H/Ge(001)-(2×1), H-covered everywhere but the reaction site, reaction F* + H* → HF(g) (recombinative desorption) at neighbouring atoms of two dimers in one row (Ge-F and Ge-H), surface cell area 2.56 nm² | HSE06-D3(BJ)//r²SCAN+rVV10 (remark: r2SCAN+rVV10 missed its lab check on barriers) | forward reaction barrier, E$_a$,fwd 1.94 eV | activation energy of the reverse reaction starting from the adsorbed products 0.39 eV | energetic span δE, max(E$_j$ − E$_i$) with state j after state i, desorption included 1.94 eV
amorphous Ga-Zn oxide (Ga:Zn = 1:1), O atom (bonded to 1 Ga and 2 Zn; 2.89 Å from the defect) at interstitial H (charge +1; as a hydroxyl; nearest metals Zn at 2.4 Å, Zn at 2.4 Å, Zn at 2.6 Å, Ga at 2.7 Å and Zn at 2.7 Å) | r²SCAN (remark: such values missed their lab check; a learned potential made the glass; includes a lasting rearrangement of the glass) | C_Q(¹⁷O) 5.18 MHz | asymmetry η$_Q$ of the quadrupole coupling tensor 0.42
α-alumina, Fe at an interstitial site, defect charge +1, spin magnetic moment 3 μ$_B$ | r²SCAN | separation between the iron atom and each of its 4 nearest oxygen atoms 2.06 Å | force constant k of the Fe–O stretch (4 nearest O atoms) 7.2 eV/Å² | distance from Fe to each of its 5th through 6th closest O neighbors 2.08 Å | bond-stretching force constant k between Fe and its 5th through 6th closest O atoms 7.4 eV/Å² | separation between the iron atom and each of its 2 nearest aluminum atoms 2.19 Å | force constant k of the Fe–Al stretch (2 nearest Al atoms) 11.0 eV/Å²
the reaction cyclo[C(CO)CHCHCHCH]* → cyclo[C(CO)CCHCHCH]* + H* on Pt(111) | harmonic transition-state theory on RPBE//rev-vdW-DF2 | log10 of the forward rate constant in s⁻¹ at 200 °C 1.7 | log10 of the forward rate constant in s⁻¹ at 300 °C 3.8 | log10 of the forward rate constant in s⁻¹ at 400 °C 5.4 | base-10 logarithm of the per-site reverse rate constant in s⁻¹ at 300 °C and unit coverages 6.5 | base-10 logarithm of the reactive sticking coefficient at 300 °C -3.4
a single Cu adatom on Fe(100) | transition-state theory on RPBE (remark: the same calculation in r2SCAN+rVV10 missed its lab check on barriers; the prefactor is assumed, and may be tenfold off) | Γ$_{ex}$ per path for adatom exchange with a surface atom at 25 °C 43 s⁻¹ | Γ$_{ex}$ per path for adatom exchange with a surface atom at 100 °C 6400 s⁻¹ | Γ$_{ex}$ per path for adatom exchange with a surface atom at 250 °C 1.9e+06 s⁻¹ | Γ$_{ex}$ per path for adatom exchange with a surface atom at 400 °C 4.5e+07 s⁻¹
HBr/diamond(111) with 1 ML of H atop the surface C atoms, molecular adsorption, coverage 1.14 nm⁻² | r²SCAN+rVV10 | E$_{def}$(surface) 0.00 eV | adsorbate preparation energy 0.00 eV | interaction energy of the deformed adsorbate and surface -0.16 eV | dispersion component of the adsorption energy from the nonlocal correlation functional -0.11 eV | zero-point vibrational energy difference upon adsorption 0.01 eV | highest-frequency harmonic mode of the adsorbate 2546 cm⁻¹
hydroxylated (101) surface of α-cristobalite SiO$_2$, 4.9 OH nm⁻², all single silanols, reaction O-H* + ReF6 → O-ReF5* + HF (first ligand exchange), surface cell area 1.63 nm² | r²SCAN+rVV10 | d(H–F) at the TS (bond formed) 1.76 Å | d(Re–O) at the TS (bond formed) 1.98 Å | d(O–H) at the TS (bond cleaved) 0.99 Å | d(Re–F) at the TS (bond cleaved) 1.96 Å | lower bound on the imaginary frequency of the transition state 390 cm⁻¹
Ru (ruthenium) [P6$_3$/mmc, hexagonal], free-standing 0.68 nm thick (11-20) film, 5 layers of atoms, upper face decorated with ordered hydrogen adatoms at an areal density of 5 nm⁻² | RPBE on rescaled r²SCAN geometries (remark: functionals differ widely on its moments) | largest atomic moment, m$_{max}$ 0.58 μ_B | lowest signed atom-resolved magnetic moment (positive along the largest moment) -0.44 μ_B | sum of local magnetic moments per 11-atom cell 0.30 μ_B
Ir(acac)3* -> Ir(acac)2* + acac* on Ir(211), NH precoverage 5.5 per nm², 1.82 nm² cell, acac: acetylacetonate | harmonic transition-state theory on optB88-vdW//rev-vdW-DF2 (remark: the same calculation in rev-vdW-DF2 missed its lab check on clean surfaces' barriers; the layer rearranges into a higher form than its reference, and a lower one may exist; the search may have missed a lower arrangement of the layer; DFT didn't follow the whole path; may be too fast, as any rise to the separated fragments isn't counted) | log10 of the forward rate constant in s⁻¹ at 200 °C -4.7 | log10 of the forward rate constant in s⁻¹ at 300 °C -1.4 | log10 of the forward rate constant in s⁻¹ at 400 °C 1.0 | log10(s$_r$) at 300 °C, with s$_r$ the reactive sticking coefficient without blocking by the layer -10.6
Pb$_2$ZrTiO$_6$ (PZT 50/50) [R3m, rhombohedral], Rh substitutional on Ti | HSE | Rh–O nearest-neighbour bond length for charge +4 1.85 Å | Δr(Rh) from the lattice site, q = +4 0.18 Å | Rh–O nearest-neighbour bond length for charge +1 1.79 Å | Δr(Rh) from the lattice site, q = +1 0.15 Å | Rh–O nearest-neighbour bond length for charge 0 1.95 Å | Δr(Rh) from the lattice site, q = 0 0.15 Å
baddeleyite-type hafnium oxide, complex of an Y substitutional on Hf and a C substitutional on O, charge +2, spin 1/2, on the O site with 3 Hf at a mean 2.08 Å, about C1 symmetry, nucleus: O with 1 C at 1.37 Å, 1 Hf at 2.12 Å and 1 Y at 2.29 Å, 1.37 Å from the atom with the most spin | HSE | p-orbital spin population in the atom's PAW sphere 0.090 electrons
O diffusion along the Σ13 (320)[001] symmetric tilt grain boundary in fcc Cu | r²SCAN (remark: this method missed its lab check) | ΔE$_{seg}$ (reference: most stable solute site in bulk Cu, negative = segregation favored) -1.14 eV